* Ba₆Pt₂Au in P3̄1m: r2SCAN+rVV10 (remark: metallic, and in good metals electrons carry most of the heat) K/μ 2.43, longitudinal sound velocity v_L 2.05 km/s, transverse speed of sound 1.05 km/s, average acoustic velocity 1.18 km/s, T_D 98 K, minimum lattice contribution to the thermal conductivity 0.18 W/(m·K)
* W2Al3Ge in P1: r2SCAN meta-GGA second-order elastic constant C24 1.8 GPa, second-order elastic constant C25 -7.8 GPa, second-order elastic constant C26 0.8 GPa, second-order elastic constant C34 -4.8 GPa, second-order elastic constant C35 -0.5 GPa, second-order elastic constant C36 2.0 GPa
* Zr2SbP in P63/mmc: r2SCAN meta-GGA interband imaginary permittivity ε″ at 3 eV 19, interband imaginary permittivity ε″ at 5 eV 8.9
* HfCoSi in Cmcm: r2SCAN meta-GGA volume per atom 14.2 Å³ per atom